hexagonal ZrMnSi in P6̄2m by r²SCAN → λ at the reflectance dip 440 nm, reflectivity at the dip 43 %